Simulation summary

Task: estimate the r2SCAN+U result for CaMoSiO5 in C2/c.
Answer: 11 component of the elastic stiffness tensor in Voigt notation 194 GPa, 12 component of the elastic stiffness tensor in Voigt notation 79.4 GPa, 13 component of the elastic stiffness tensor in Voigt notation 62.6 GPa, 22 component of the elastic stiffness tensor in Voigt notation 296 GPa, 23 component of the elastic stiffness tensor in Voigt notation 99.0 GPa and 33 component of the elastic stiffness tensor in Voigt notation 210 GPa

Task: estimate the r²SCAN result for Mg3Cu2Ga4 in C2/m.
Answer: 46 component of the elastic stiffness tensor in Voigt notation -17.4 GPa

Q: What does r²SCAN give for Zr2Ni4AlSi3 in P-4m2?
A: The 11 component of the elastic stiffness tensor in Voigt notation is 286 GPa, the 12 component of the elastic stiffness tensor in Voigt notation is 92.0 GPa, the 13 component of the elastic stiffness tensor in Voigt notation is 156 GPa, the 33 component of the elastic stiffness tensor in Voigt notation is 229 GPa, the 44 component of the elastic stiffness tensor in Voigt notation is 97.3 GPa and the 66 component of the elastic stiffness tensor in Voigt notation is 77.9 GPa.

Task: estimate the r2SCAN+rVV10 result for Y5SbS5 in C2/m.
Answer: 44 component of the elastic stiffness tensor in Voigt notation 30.8 GPa, 55 component of the elastic stiffness tensor in Voigt notation 59.6 GPa, 66 component of the elastic stiffness tensor in Voigt notation 30.5 GPa, 15 component of the elastic stiffness tensor in Voigt notation -15.4 GPa, 25 component of the elastic stiffness tensor in Voigt notation 0.6 GPa and 35 component of the elastic stiffness tensor in Voigt notation 22.9 GPa

Q: What does r2SCAN+rVV10 give for BaN in C2/m?
A: The 46 component of the elastic stiffness tensor in Voigt notation is -1.0 GPa.

Q: What does r²SCAN give for Sr2GaRhO5 in Cmc21?
A: The 11 component of the elastic stiffness tensor in Voigt notation is 261 GPa, the 12 component of the elastic stiffness tensor in Voigt notation is 82.0 GPa, the 13 component of the elastic stiffness tensor in Voigt notation is 53.3 GPa, the 22 component of the elastic stiffness tensor in Voigt notation is 267 GPa, the 23 component of the elastic stiffness tensor in Voigt notation is 86.8 GPa and the 33 component of the elastic stiffness tensor in Voigt notation is 111 GPa.

Q: What does r²SCAN give for Sc5MgCo4 in P4/mmm?
A: The 11 component of the elastic stiffness tensor in Voigt notation is 171 GPa, the 12 component of the elastic stiffness tensor in Voigt notation is 37.8 GPa, the 13 component of the elastic stiffness tensor in Voigt notation is 45.1 GPa, the 33 component of the elastic stiffness tensor in Voigt notation is 121 GPa, the 44 component of the elastic stiffness tensor in Voigt notation is 55.3 GPa and the 66 component of the elastic stiffness tensor in Voigt notation is 47.0 GPa.

Task: estimate the r²SCAN result for CaPdAs2 in Cmcm.
Answer: 11 component of the elastic stiffness tensor in Voigt notation 165 GPa, 12 component of the elastic stiffness tensor in Voigt notation 42.1 GPa, 13 component of the elastic stiffness tensor in Voigt notation 73.8 GPa, 22 component of the elastic stiffness tensor in Voigt notation 59.6 GPa, 23 component of the elastic stiffness tensor in Voigt notation 37.1 GPa and 33 component of the elastic stiffness tensor in Voigt notation 106 GPa